First-principles data

compound & case & functional & remark & Q − Q$_{self}$ for the vacancy hop, with Zr as the self-diffusing atom (barrier difference less binding) [eV] \\
\hline
substitutional palladium on an zirconium site in a-Zr$_{41}$Si$_{11}$N$_{48}$ & avg. over sites & r2SCAN meta-GGA & not checked against measurements; a learned potential made the glass; some hops differ from the host atom's; other atoms move most in some hops; some hops don't start from their lowest state; sites were chosen for an easy hop of the host's atom & -1.37 \\